compound & case & method & remark & result \\
\hline
InGaZnO$_{4}$ with an amorphous structure & Zn atom (bonded to 4 O at 1.95 to 2.01 Å), defect-free, quenched sample 7 & r²SCAN with semicore states & such values missed their lab check; a learned potential made the glass & ⁶⁷Zn quadrupolar coupling constant C_Q 22.1 MHz \\
amorphous In-Ga-Zn-O (In:Ga:Zn = 2:1:1) & Zn atom (bonded to 4 O; 3.78 Å from the defect) at an O vacancy holding one H (charge -1; as H on metal; the missing O was bonded to 2 In and 2 Zn; nearest metals Zn at 1.5 Å, In at 2.1 Å, In at 2.2 Å, Zn at 2.4 Å and In at 3.4 Å) & HSE06 on r²SCAN geometries & such values missed their lab check; a learned potential made the glass; it may ionize in a larger cell; metals trap two of the electrons, and in HSE06 such forms are almost never as stable as charge +1 & ⁶⁷Zn quadrupolar coupling constant C_Q -14.0 MHz \\
amorphous In-Zn oxide (In:Zn = 1:3) & Zn atom (bonded to 4 O; 2.49 Å from the defect) at interstitial H (charge +1; as a hydroxyl; nearest metals Zn at 2.3 Å, Zn at 2.3 Å, Zn at 2.5 Å, Zn at 2.5 Å and In at 2.6 Å) & LAK on r²SCAN geometries & such values missed their lab check; a learned potential made the glass & ⁶⁷Zn quadrupolar coupling constant C_Q -14.1 MHz \\
amorphous In-Ga-Zn oxide (In:Ga:Zn = 5:1:3) & Zn atom (bonded to 4 O; 2.47 Å from the defect) at an O vacancy holding one H (charge +1; as H on metal; the missing O was bonded to 2 In and 2 Zn; nearest metals Zn at 1.7 Å, In at 2.5 Å, In at 2.7 Å, Zn at 2.8 Å and Ga at 3.1 Å) & r²SCAN & such values missed their lab check; a learned potential made the glass; includes a lasting rearrangement of the glass & ⁶⁷Zn quadrupolar coupling constant C_Q 23.8 MHz; asymmetry parameter of the nuclear quadrupole interaction 0.02 \\
amorphous In-Ga-Zn-O (In:Ga:Zn = 1:1:4) & Zn atom (bonded to 4 O; 3.89 Å from the defect) at an O vacancy holding one H (charge +1; as H on metal; the missing O was bonded to 1 In and 2 Zn; nearest metals Zn at 1.8 Å, In at 2.0 Å, Zn at 3.0 Å, Zn at 3.1 Å and Ga at 3.1 Å) & HSE06 on r²SCAN geometries & such values missed their lab check; a learned potential made the glass & ⁶⁷Zn quadrupolar coupling constant C_Q 22.3 MHz \\
amorphous In-Ga-Zn-O (In:Ga:Zn = 1:3:6) & Zn atom (bonded to 4 O; 2.40 Å from the defect) at interstitial H (charge -1; as a hydroxyl; nearest metals Zn at 2.4 Å, Zn at 2.5 Å, Ga at 2.8 Å, Ga at 2.9 Å and Zn at 2.9 Å) & LAK on r²SCAN geometries & such values missed their lab check; a learned potential made the glass; it may ionize in a larger cell; metals trap two of the electrons, and in HSE06 such forms are almost never as stable as charge +1 & ⁶⁷Zn quadrupolar coupling constant C_Q -18.0 MHz \\